Calculated properties

* NiAs-type MgSe (P63/mmc): r2SCAN meta-GGA nearest neighbours (Mg–Se) 2.74 Å
* rhombohedral Li$_{4}$Ho$_{3}$SbSe$_{8}$ (R-3m, #166): r²SCAN shifted to the HSE06 gap (remark: 4f levels left out) calculated onset above band gap 0.67 eV, onset of direct absorption at 10 per μm 2.93 eV, direct absorption at 589 nm 0.00 per μm, efficiency of an ideal solar cell 0.5 μm thick by direct absorption 5.3 %
* monoclinic (H$_{3}$O)$_{2}$HfF$_{6}$ (C2/c, #15): r²SCAN+rVV10 shifted to the HSE06 gap refractive index at 589 nm (at 24° from c) 1.45, refractive index at 589 nm (along b) 1.49, refractive index at 589 nm (at 43° from a) 1.51
* monoclinic Y$_{2}$Te$_{3}$ (P2$_{1}$/m, #11): r²SCAN+rVV10 hole mass (at 23° from a) 0.31 m_e, hole mass (at 4° from [101]) 1.0 m_e, hole mass (along b) 1.5 m_e
* trigonal RaCa$_{2}$MgSi$_{2}$O$_{8}$ (P-3, #147): r2SCAN meta-GGA mean Bader basin volume (Ra) 24.8 Å³, mean Bader basin volume (Ca) 11.8 Å³, mean Bader basin volume (Mg) 4.6 Å³, mean Bader basin volume (Si) 2.8 Å³, mean Bader basin volume (O) 14.8 Å³
* SrCu2SbAs (P4/nmm): r2SCAN meta-GGA formation energy -0.55 eV per atom
* Sr2ZnIn2 (Amm2): r2SCAN meta-GGA mean Bader charge (Sr) 1.30 e, mean Bader charge (Zn) -0.61 e, mean Bader charge (In) -1.00 e
* cubic CuMg$_{3}$O$_{4}$ (Pm-3m, #221): r2SCAN meta-GGA bulk modulus 175 GPa
* monoclinic Ba$_{7}$AgAu$_{4}$ (Cm, #8): r2SCAN meta-GGA plasma frequency 1.99 eV, rms Fermi velocity 3.07 ×10⁵ m/s, resistivity times mean free path 40.3 ×10⁻¹⁶ Ω m², lowest plasma frequency 1.63 eV, highest plasma frequency 2.25 eV, resistivity times mean free path along best axis 31.7 ×10⁻¹⁶ Ω m²
* orthorhombic Sr$_{3}$P$_{4}$ (Fdd2, #43): r²SCAN+rVV10 shear modulus 30.4 GPa, Young's modulus 75.2 GPa, Poisson ratio 0.24, density 3.56 g/cm³, hydrostatic bulk modulus 48.0 GPa, universal anisotropy index 0.05
* monoclinic YScGe$_{2}$O$_{7}$ (C2, #5): r2SCAN meta-GGA mean Bader charge (Y) 2.30 e, mean Bader charge (Sc) 2.17 e, mean Bader charge (Ge) 2.50 e, mean Bader charge (O) -1.35 e
* trigonal CaFePuO$_{6}$ (P-31c, #163): r²SCAN+U magnetic moment 0.67 μB per atom
* monoclinic CsBiN (C2/m, #12): r²SCAN+rVV10 interband ε2 (0.5 eV) 19, interband ε2 (0.75 eV) 14, interband ε2 (1 eV) 12, interband ε2 (1.25 eV) 10, interband ε2 (1.5 eV) 8.3, interband ε2 (2 eV) 6.9
* orthorhombic Li$_{2}$PbTeO$_{6}$ (Pnn2, #34): r2SCAN meta-GGA mean Bader basin volume (Li) 3.2 Å³, mean Bader basin volume (Pb) 13.8 Å³, mean Bader basin volume (Te) 8.6 Å³, mean Bader basin volume (O) 14.5 Å³
* tetragonal Sc$_{2}$Mg$_{8}$Ag (P4/mmm, #123): r2SCAN meta-GGA width of hyperbolic range 0.00 eV, mean interband ε2 from 800 to 2500 nm 41
* rhombohedral La$_{2}$Co (R-3m, #166): r2SCAN meta-GGA permittivity at 633 nm (ε1) 2.9, permittivity at 633 nm (ε2) 22
* orthorhombic Ca$_{2}$Zn$_{2}$Si$_{3}$ (Cmcm, #63): r2SCAN meta-GGA shear modulus 44.4 GPa, Young's modulus 110 GPa, Poisson ratio 0.24, density 3.67 g/cm³, hydrostatic bulk modulus 68.9 GPa, universal anisotropy index 0.39
* tetragonal CePaAsN$_{2}$ (I4mm, #107): r2SCAN meta-GGA volume 18.1 Å³ per atom
* monoclinic Cs$_{4}$AgIBr$_{2}$ (P2/m, #10): r²SCAN+rVV10 shifted to the HSE06 gap calculated onset above band gap 0.11 eV, onset of direct absorption at 10 per μm 2.72 eV, direct absorption at 589 nm 0.00 per μm, efficiency of an ideal solar cell 0.5 μm thick by direct absorption 9.1 %
* MnNi2 (Pnma): r2SCAN meta-GGA field gradient Vzz (Mn) 0.47 ×10²¹ V/m², field gradient's asymmetry (Mn) 0.04, quadrupole coupling size (Mn) 3.72 MHz, highest NQR line (Mn) 1.12 MHz
* orthorhombic LaScSi$_{4}$ (Pbam, #55): r2SCAN meta-GGA mean Bader basin volume (La) 22.6 Å³, mean Bader basin volume (Sc) 11.2 Å³, mean Bader basin volume (Si) 20.9 Å³
* TlAg3MnSe4 (P-43m): r²SCAN+rVV10 sizes of spin moments (with spin-orbit coupling, Mn) 3.64 μB, net spin moment (with spin-orbit coupling) 3.01 μB per formula unit
* HfFe4In (F-43m): r2SCAN meta-GGA states at the Fermi level 1.06 per eV per atom
* Ti5SiB2 (I4/mcm): r2SCAN meta-GGA resistivity times mean free path along worst axis 22.0 ×10⁻¹⁶ Ω m², spin polarisation of current 34 %
* orthorhombic La$_{4}$Ir$_{3}$Ga (Pmm2, #25), 193Ir Mössbauer parameters: r2SCAN meta-GGA mean isomer shift against Ir metal 2.17 mm/s
* monoclinic Li$_{3}$Cr$_{2}$NpS$_{6}$ (C2/m, #12): HSE06 hybrid DFT calculated least direct gap 1.63 eV
* Sr3MnN3 (Cmcm): r2SCAN meta-GGA volume 17.9 Å³ per atom
* Mg3HfZn4 (I4/mmm): r2SCAN meta-GGA elastic constant (C11) 146 GPa, elastic constant (C12) 3.2 GPa, elastic constant (C13) 61.7 GPa, elastic constant (C33) 81.0 GPa, elastic constant (C44) 55.0 GPa, elastic constant (C66) 34.4 GPa
* Sr2HgBiAs (P21/m): r²SCAN+rVV10 calculated band gap 0.00 eV
* rhombohedral Sr$_{2}$InRh$_{3}$O$_{8}$ (R3m, #160): r2SCAN meta-GGA field gradient Vzz (In) 13.7 ×10²¹ V/m², field gradient's asymmetry (In) 0.00, quadrupole coupling size (In) 257 MHz, highest NQR line (In) 42.8 MHz, field gradient Vzz (Rh) -3.84 ×10²¹ V/m², field gradient's asymmetry (Rh) 0.60
* triclinic EuRhF$_{6}$ (P-1, #2): r2SCAN meta-GGA electrons per atom (filled shells, F 2p) 5.5, band centre from the valence band top (filled shells, F 2p) -4.26 eV
* orthorhombic TiCu$_{6}$Zn$_{6}$ (Immm, #71): r2SCAN meta-GGA field gradient Vzz (Ti) 1.37 ×10²¹ V/m², field gradient's asymmetry (Ti) 0.92, quadrupole coupling size (Ti) 8.16 MHz, highest NQR line (Ti) 1.59 MHz